Computed values

Task: estimate the r2SCAN+rVV10 result for one triplet O2 molecule in hydrogenated a-SiC containing 42 atom % H (Si40C44H60 supercell) (deepest energy well in a single cell, centered 2.07 Å from the closest atom of the undisturbed matrix, with a closest contact of 1.97 Å between O and H) (remark: not checked against measurements; the glass is a bond-switching model; the search can miss sites where the gas takes an electron or reacts).
Answer: solution energy (from the free gas, negative if bound) 0.10 eV and zero-point correction to the solution energy 0.04 eV

Q: What does PBEsol on rescaled r2SCAN geometries give for F trapped at a vacancy in copper (Fm-3m) (vacancy creation plus F insertion beside 12 Cu, HF dissociating to supply F and give off H2) (remark: not checked against measurements; it has a very soft mode at the vacancy, so its vibrations are rough)?
A: The solution energy (with zero-point energy from r2SCAN) is 2.34 eV.

Q: What does optB86b-vdW on r2SCAN geometries give for substitutional Ge on the Al site in nickel monoaluminide (Pm-3m) (remark: not checked against measurements)?
A: The solution energy (against bulk Ge and bulk Al) is 1.03 eV.

Q: What does HSE06 on r2SCAN geometries give for an added Mg atom in a-Zr2Al2O7 (q = +2, EF = Eg/2 above the VBM, average of the lowest-energy sites of all cells) (remark: not checked against measurements; a learned potential made the glass)?
A: The solution energy (against a free Mg atom) is -4.63 eV.